Simulation summary

At the r²SCAN+rVV10 level, a free-standing (112) film of 4 cation layers cut from tetragonal (P42/nmc) HfO2 (indexed on a 3.6 × 3.6 × 5.2 Å cell, bare) (remark: not checked against measurements; the film left that phase as it relaxed, and what it became depends on the search) shows a slab energy in excess of the bulk crystal divided by the total area of both surfaces of 1.765 J/m2, an energy with respect to the bulk monoclinic (P21/c) phase of 1129.2 meV per cation and a magnitude of the vacuum-level offset between the two faces of 0.00 eV.

According to HSE06, SrPdSi (space group P213) (r2SCAN structure) has a ρλ at constant λ of 41.1 ×10⁻¹⁶ Ω m².

According to HSE06 on r²SCAN+rVV10 geometries, (Ga, Li) co-doped anatase TiO2 (1 Ga_Ti + 1 Li_i in 8 f.u.) (most stable configuration found, fully relaxed cell, P222 symmetry) (remark: not checked against measurements) has a calculated bandgap energy of 3.57 eV.

At the ωB97M(2) with measured sublimation enthalpies and rev-vdW-DF2's formation energy of the solid level, the reaction PtF6(g) + 5/2 SiH2Cl2(g) → PtSi(s) + 3/2 SiF4(g) + 5 HCl(g) (remark: the same calculation in ωB97M-V missed its lab check) shows a ΔH_rxn(298 K) of -16.36 eV.

At the r²SCAN + Landauer transport level, the CsCl-type NiAl(110) / C54 TiSi2(001) junction (written from lowest layer to highest, supercell of 8:5 surface cells, strained by no more than 1.9%, each crystal's close-packed rows at 24° to those just beneath, a-axis shortest, c-axis longest) (remark: this method missed its lab check on sharp joins of pure metals; an idealized interface) shows a resistance-area product of 2.71 fΩ m², a mean electron reflection coefficient for incidence from the bottom NiAl layer of 76.0 %, a mean R for electrons entering the interface from the upper TiSi2 of 55.6 % and a ballistic Landauer conductance per unit area of 0.2428 ×10¹⁵ S/m².

At the CCSD(T)//ωB97X-D3(BJ) level, the gas-phase dissociative electron attachment e⁻ + ZnMeF → ZnF + CH3⁻ (remark: not checked against measurements) shows a thermodynamic threshold energy at 0 K of 3.29 eV.

According to r2SCAN, the Zr_Si–H_i center in alpha-quartz silicon(IV) oxide (space group P3_221, #154) (charge -1, C1 symmetry, local vibrational mode: the 3rd highest of 4, in a phonon gap) has a fraction of the mode's kinetic energy localized on the defect's H atom of 0.59, a mode KE fraction on one nearby O of 0.09, a squared amplitude of the normalised mass-weighted eigenvector on one O atom at a distance of 2.15 Å from the defect H of 0.06, a fractional contribution to the mode kinetic energy from a Si neighbour 1.75 Å away from the H of the defect of 0.03 and a polar angle θ of the displacement relative to c (defect H) of 34 °.

According to binary-encounter-Bethe (BEB) theory on Hartree-Fock orbitals with an ωB97M-V threshold, gaseous AsCl2Br (name: bromodichloroarsine) (remark: not checked against measurements) has a total electron-impact ionization cross section Q_ion(100 eV) of 12.5 Å², a total electron-impact ionization cross section Q_ion(200 eV) of 9.49 Å², a total electron-impact ionization cross section Q_ion(500 eV) of 5.37 Å² and a total electron-impact ionization cross section Q_ion(1000 eV) of 3.20 Å².

According to ωB97M-V//ωB97X-D3(BJ), the reaction ZrCl4(g) + SiH4(g) → Zr(SiH3)Cl3(g) + HCl(g) (remark: not checked against measurements; the saddle lies below the separated products) has an activation enthalpy ΔH‡ at 298 K for the singlet pathway from isolated reactants of 198.4 kJ mol⁻¹.

According to r²SCAN ΔSCF on r²SCAN+rVV10 geometries, a C atom (bonded to 2 H, N and C) of intact adsorbed BuNH2 on Ru(0001) with 1 ML of H in fcc sites (0.99 nm⁻² coverage) (remark: its lab check passed, but had no case like this; the hole is probably overscreened in this small cell) has an EB(C 1s) (EF = 0, calibrated to one experimental line) of 285.85 eV.

At the CCSD(T)//ωB97X-D3(BJ) level, the gas-phase dissociative ionization e⁻ + CH2FCN → CH2CN + F⁺ + 2 e⁻ (parent molecule: fluoroacetonitrile) shows a thermodynamic threshold energy at 0 K of 21.52 eV.

At the B2GP-PLYP-D3(BJ)//ωB97X-D3(BJ) level, the gas-phase dissociative electron attachment e⁻ + BMe2(NCO) → BMe2⁻ + NCO (remark: not checked against measurements) shows a thermodynamic threshold energy at 0 K of 5.98 eV.

At the r²SCAN+rVV10 level, tetragonal (P42/nmc) HfO2 with La on 6.25% of the cation sites, Al on 6.25% of the cation sites and compensating vacancies on 3.12% of the O sites (stress-free, one quasi-random Hf28La2Al2O62 cell) (remark: the tetragonal cell is distorted, and is tetragonal only on average) shows a mean Born dynamical charge of La of 4.25 e, a mean Born dynamical charge of Hf of 5.16 e, a mean Born dynamical charge of Al of 3.09 e and a mean Born dynamical charge of O of -2.57 e.

According to r2SCAN, H_i in amorphous InGaZnO4 (in charge state +1, bonded as H–O(Ga)(In)2 with O–Ga 2.02 Å and O–In 2.23, 2.48 Å, next O 1.8 Å from H) (remark: a learned potential made the glass; this method's wavenumbers just missed their lab check) has a harmonic vibrational frequency of the O-H stretch of 3417 cm^-1, a d(O–H) of 0.981 Å and a Bader charge of the hydrogen atom of 0.59 e.

According to PBEsol on HSE06 geometries, a Ga vacancy with added 2 H (charge +1; 2.0 Å into the amorphous InGaZnO4 from the interface; nearest its centre are H at 1.4 Å, O at 1.5 Å and O at 1.6 Å) in a stack of amorphous Al2O3 on amorphous InGaZnO4 (remark: atoms' shifts narrowly missed their lab check; one small model of the interface; includes a wider rearrangement of the stack; a lower structure may be missing) has a defect-induced O 1s BE shift in the initial-state approximation (one atom, 3.1 Å from the defect center) of 0.28 eV, a defect-induced Zn 2p BE shift in the initial-state approximation (one atom, 3.1 Å from the defect center) of -0.02 eV, a defect-induced O 1s BE shift in the initial-state approximation (one atom, 3.2 Å from the defect center) of 1.65 eV, a defect-induced Al 2p BE shift in the initial-state approximation (one atom, 3.3 Å from the defect center) of 0.38 eV, a defect-induced Ga 2p BE shift in the initial-state approximation (one atom, 3.3 Å from the defect center) of -0.12 eV and a defect-induced Ga 2p BE shift in the initial-state approximation (one atom, 3.4 Å from the defect center) of 0.27 eV.

At the ωB97M-V/SMD//B3LYP-D4 with no outer waters level, [Fe(C4H4O6)(H2O)4]+ (solvent: water) (octahedral, sextet, ligand bound by 1 alcohol O and 1 carboxyl O, protonated at alcohol O and carboxyl O; ligand, in any protonation state: L-tartrate) shows a Fe charge in Knizia's intrinsic atomic orbital scheme of 1.89 e, an intrinsic atomic orbital charge on the L-tartrate ligand of -1.30 e, a mean IAO partial charge on the H₂O ligands of 0.10 e, an intrinsic atomic orbital (IAO) charge of the most positive hydrogen of 0.445 e and a spin population on Fe of 4.29.

At the HSE06 level, near-interface O vacancy in HfO2/Si(001) (2.6 Å into the amorphous HfO2 from interface 2, the lower (001) face of Si against HfO2, at a site bonded to 3 Hf, Fermi level at the VBM of Si, against O2 molecules) (remark: one site in one model; not checked against measurements) shows an E_f (q = +1) of 4.60 eV and an E_f (q = 0) of 6.19 eV.

At the scalar-relativistic r²SCAN level, an isolated pair of neutral Cr and Pb atoms (lowest electronic state found, spin-unrestricted) shows an expectation value of the S² operator with the atoms 2.2 Å apart of 7.29 and an expectation value of the S² operator with the atoms 2.4 Å apart of 6.91.

According to r²SCAN+rVV10, one manganese atom on an unsupported GaS monolayer with one sulfur vacancy on the upper side (at the saddle point for penetration through the sheet) has an E_def of the sheet of 2.61 eV.

According to r²SCAN+rVV10, non-polar orthorhombic HfO2 (space group Pbcn) doped with 18.8 cat.% Al and charge-balanced by oxygen vacancies on 4.69% of oxygen sites (unstressed, disorder represented by a single Hf26Al6O61 quasirandom cell) has a mean atomic charge of Al from Bader analysis of 2.59 e, a mean atomic charge of Hf from Bader analysis of 2.72 e and a mean atomic charge of O from Bader analysis of -1.42 e.

According to optB88-vdW//r²SCAN+rVV10, the reaction MoCp2H2 → MoH(C5H5)2* + H* (MoCp2H2 = bis(cyclopentadienyl)dihydridomolybdenum) at a full inhibitor layer of acetylacetone (enol) (bound by Hacac → C5H7O2* + ½ H2; 2.7 per nm²), less one molecule per cell, on W(110) (clean surface) (1.48 nm² surface unit cell) (remark: not checked against measurements; an unconfirmed saddle) has a TS energy relative to separated reactants of -2.26 eV and a ΔETS, inhibited minus uninhibited surface, each at its best site of 2.01 eV.

According to LAK on r²SCAN geometries, an O atom (bonded to 2 Ga and 2 Zn; 3.09 Å from the defect) at an O vacancy holding one H (charge +1; as H on metal; the missing O was bonded to 4 Zn; nearest metals Zn at 1.8 Å, Zn at 1.9 Å, Zn at 1.9 Å, Zn at 2.7 Å and Ga at 3.8 Å) in a-Ga-Zn-O (cation ratio Ga:Zn = 1:5) (remark: such values missed their lab check; a learned potential made the glass) has a nuclear quadrupole coupling constant C_Q of ¹⁷O of 2.31 MHz.

According to rev-vdW-DF2, the transition state for diffusion of S into the Ir(111) surface (1.7 S atoms/nm², between its most stable site up to 2.15 Å deep and that 2.15 to 4.3 Å deep) (remark: the saddle leads to a state with a displaced host atom) has a S vib. freq. (fixed host, lower of 2 modes ⊥ to path) of 291 cm^-1 and a S vibrational frequency (higher of two transverse modes, frozen lattice) of 487 cm^-1.

According to ωB97M-V//ωB97X-D3(BJ), gaseous NbH4 (name: niobium tetrahydride) (remark: not checked against measurements) has a vertical ionization potential of 8.40 eV, an ionization energy (adiabatic, cation rearranged) of 7.71 eV, an electron affinity (vertical) of 1.51 eV, an EA_ad of 1.74 eV and an anion vertical electron detachment energy (VEDE) of 1.87 eV.